PBE run on cubic Ag₃AuCl₄ (P4̄3m) finished: density ρ = 4.983 g cm⁻³, mean NN distance = 2.611 Å, cell parameter a = 6.044 Å, mean bond length between the Au site and its 4 nearest neighbours = 2.605 Å
PBE run on B2 PtTi finished: density ρ = 12.55 g cm⁻³, mean NN distance = 2.753 Å, cell parameter a = 3.179 Å, mean bond length between the Pt site and its 8 nearest neighbours = 2.753 Å; vs experiment: a = 3.192 Å (B2)
PBE run on orthorhombic Li₃SbTe₄ (Pmm2) finished: density ρ = 4.103 g cm⁻³, mean NN distance = 2.711 Å
rev-vdW-DF2 run on hexagonal GeS (P6₃mc) finished: density ρ = 3.444 g cm⁻³, mean NN distance = 2.478 Å, cell parameter a = 4.578 Å, unit-cell edge length c = 5.562 Å, minimum Ge–neighbor distance d_min = 2.478 Å; vs experiment: GeS (amorphous): density = 3.31 g/cm³ (red-brown form, specific gravity)
PBEsol run on MoPdSi2 (P21) finished: density ρ = 7.684 g cm⁻³, mean NN distance = 2.459 Å, cell parameter a = 4.813 Å, unit cell dimension b = 4.718 Å, unit-cell edge length c = 4.923 Å, lattice angle β of the conventional cell = 91.69 deg
PBE run on orthorhombic HfZr₂Se₆ (Immm) finished: density ρ = 6.519 g cm⁻³, mean NN distance = 2.786 Å, cell parameter a = 4.921 Å, unit cell dimension b = 6.647 Å, unit-cell edge length c = 13.00 Å, mean bond length between the Se site and its 4 nearest neighbours = 2.854 Å
PBEsol run on tetragonal Mo₄N₃ (I4/mmm) finished: density ρ = 9.422 g cm⁻³, mean NN distance = 2.106 Å, cell parameter a = 4.229 Å, unit-cell edge length c = 8.394 Å, average first-shell bond length around the Mo site = 2.122 Å
PBE+D3(BJ) run on orthorhombic SnC₃ (Pmm2) finished: density ρ = 5.070 g cm⁻³, mean NN distance = 1.589 Å, cell parameter a = 2.898 Å, unit cell dimension b = 6.352 Å, unit-cell edge length c = 5.507 Å, mean bond length between the Sn site and its 3 nearest neighbours = 2.028 Å
PBEsol run on tetragonal SnZnTe₂ (P4̄m2) finished: density ρ = 5.192 g cm⁻³, mean NN distance = 2.756 Å, cell parameter a = 4.432 Å, unit-cell edge length c = 7.154 Å, mean bond length between the Sn site and its 4 nearest neighbours = 3.067 Å
PBEsol run on rhombohedral Li₂Co₃SbO₈ (R3̄m) finished: density ρ = 5.378 g cm⁻³, mean NN distance = 1.922 Å, cell parameter a = 5.714 Å, unit-cell edge length c = 14.43 Å, mean bond length between the Sb site and its 6 nearest neighbours = 2.017 Å
PBE run on Sr2HfSnO6 (I4/m) finished: density ρ = 6.831 g cm⁻³, mean NN distance = 2.188 Å, cell parameter a = 5.769 Å, unit-cell edge length c = 8.304 Å, mean bond length between the Hf site and its 6 nearest neighbours = 2.077 Å
PBEsol run on cubic MgTe (F4̄3m) finished: density ρ = 3.776 g cm⁻³, mean NN distance = 2.789 Å, cell parameter a = 6.441 Å, mean bond length between the Mg site and its 4 nearest neighbours = 2.789 Å; vs experiment: a = 6.42 Å (zincblende); MgTe (wurtzite, P63mc): density = 3.85 g/cm³
r2SCAN run on rhombohedral Y₂ZnP₂Br₂ (R3m) finished: density ρ = 4.002 g cm⁻³, mean NN distance = 2.555 Å, cell parameter a = 8.036 Å, unit-cell edge length c = 20.70 Å, average first-shell bond length around the Zn site = 2.334 Å
PBE+D3(BJ) run on trigonal SnPtS₄ (P3̄m1) finished: density ρ = 6.091 g cm⁻³, mean NN distance = 2.485 Å, cell parameter a = 3.614 Å, unit-cell edge length c = 10.65 Å, mean bond length between the S site and its 3 nearest neighbours = 2.485 Å
PBE run on zinc blende GaAs (F4̄3m), +2% [110] uniaxial strain finished: density ρ = 4.952 g cm⁻³, mean NN distance = 2.499 Å, min. As–1NN distance = 2.499 Å, longest As bond length in the first coordination shell = 2.516 Å, mean strain normal to the load axis = -0.437 %; vs experiment: unstrained GaAs (zincblende, F-43m): density = 5.316 g/cm³ (300 K)
r2SCAN run on Cs2CO3 (P63/mcm) finished: density ρ = 4.386 g cm⁻³, mean NN distance = 1.913 Å, cell parameter a = 6.110 Å, unit-cell edge length c = 7.630 Å, mean bond length between the Cs site and its 6 nearest neighbours = 3.134 Å; vs experiment: Cs2CO3 (P21/c): density = 4.11 g/cm³
PBEsol run on orthorhombic WCoPtNi (Pmmm) finished: density ρ = 16.25 g cm⁻³, mean NN distance = 2.564 Å, cell parameter a = 3.529 Å, unit cell dimension b = 3.722 Å, unit-cell edge length c = 3.864 Å, mean bond length between the W site and its 12 nearest neighbours = 2.621 Å
PBE run on B2 PtAl finished: density ρ = 12.46 g cm⁻³, mean NN distance = 2.679 Å, cell parameter a = 3.093 Å, mean bond length between the Pt site and its 8 nearest neighbours = 2.679 Å; vs experiment: PtAl (P213): density = 12.8 g/cm³ (X-ray)
PBE run on rhombohedral ordered MoGe₀.₇₅Sn₀.₂₅ (R3m) finished: density ρ = 8.331 g cm⁻³, mean NN distance = 2.563 Å, cell parameter a = 4.347 Å, unit-cell edge length c = 26.32 Å, mean bond length between the Mo site and its 4 nearest neighbours = 2.628 Å
PBEsol run on hexagonal PbGe₃ (P6̄m2) finished: density ρ = 6.540 g cm⁻³, mean NN distance = 2.517 Å, cell parameter a = 4.224 Å, unit-cell edge length c = 13.97 Å, mean bond length between the Pb site and its 4 nearest neighbours = 2.733 Å
PBE run on cubic WSi₂ (Fm3̄m) finished: density ρ = 7.785 g cm⁻³, mean NN distance = 2.552 Å, cell parameter a = 5.894 Å, minimum W–neighbor distance d_min = 2.552 Å; vs experiment: WSi2 (I4/mmm): density = 9.8 g/cm³
PBEsol run on orthorhombic Zr₂MoRu₃Si₃ (Amm2) finished: density ρ = 8.212 g cm⁻³, mean NN distance = 2.518 Å, cell parameter a = 3.701 Å, unit cell dimension b = 10.94 Å, unit-cell edge length c = 6.648 Å, mean bond length between the Mo site and its 11 nearest neighbours = 2.814 Å
PBEsol run on bcc Ni finished: density ρ = 9.296 g cm⁻³, mean NN distance = 2.388 Å, cell parameter a = 2.758 Å, mean bond length between the Ni site and its 8 nearest neighbours = 2.388 Å; vs experiment: Ni (bcc, Im-3m): a = 2.82 Å (film, for GaAs(001), epitaxial on GaAs(001), grown at 170 K); Ni (α): density = 8.9 g/cm³ (293 K)
PBE run on triclinic Zn₄SnGeSi₂N₈ (P1) finished: density ρ = 5.534 g cm⁻³, mean NN distance = 1.869 Å, cell parameter a = 5.232 Å, unit cell dimension b = 5.480 Å, unit-cell edge length c = 6.500 Å, mean bond length between the Sn site and its 4 nearest neighbours = 2.052 Å
PBE run on cubic ordered Si₀.₅Sn₀.₅ (Pm3̄m) finished: density ρ = 5.636 g cm⁻³, mean NN distance = 3.040 Å, cell parameter a = 3.510 Å, minimum Sn–neighbor distance d_min = 3.040 Å
r2SCAN run on orthorhombic TaMoPt₂ (Pmm2) finished: density ρ = 17.72 g cm⁻³, mean NN distance = 2.764 Å, cell parameter a = 2.767 Å, unit cell dimension b = 4.535 Å, unit-cell edge length c = 4.983 Å, mean bond length between the Ta site and its 12 nearest neighbours = 2.812 Å
PBE run on tetragonal CdMnTe₂ (P4/mmm) (remark: not the ground state) finished: density ρ = 6.606 g cm⁻³, mean NN distance = 2.976 Å, cell parameter a = 4.209 Å, unit-cell edge length c = 5.995 Å, minimum Cd–neighbor distance d_min = 2.976 Å
PBEsol run on wurtzite BeS finished: density ρ = 2.402 g cm⁻³, mean NN distance = 2.095 Å, cell parameter a = 3.413 Å, unit-cell edge length c = 5.627 Å, mean bond length between the Be site and its 4 nearest neighbours = 2.097 Å; vs experiment: BeS (cubic, F-43m): density = 2.36 g/cm³ (298 K)
LDA run on LiBiF4 (R-3m) finished: density ρ = 6.335 g cm⁻³, mean NN distance = 2.150 Å, cell parameter a = 3.999 Å, unit-cell edge length c = 16.57 Å, mean bond length between the Li site and its 8 nearest neighbours = 2.313 Å
r²SCAN+D3(BJ) run on hexagonal WReS₂Se₂ (P6̄m2) finished: density ρ = 8.408 g cm⁻³, mean NN distance = 2.457 Å, cell parameter a = 3.293 Å, unit-cell edge length c = 12.45 Å, mean bond length between the W site and its 6 nearest neighbours = 2.529 Å
PBEsol run on rhombohedral InGa₂Al₂As₅ (R3m) finished: density ρ = 4.752 g cm⁻³, mean NN distance = 2.469 Å, cell parameter a = 4.068 Å, unit-cell edge length c = 49.94 Å, mean bond length between the As site and its 4 nearest neighbours = 2.494 Å
rev-vdW-DF2 run on trigonal GeBi₂Sb₂Se₇ (P3̄m1) finished: density ρ = 6.587 g cm⁻³, mean NN distance = 2.864 Å, cell parameter a = 4.094 Å, unit-cell edge length c = 22.35 Å, average first-shell bond length around the Se site = 2.926 Å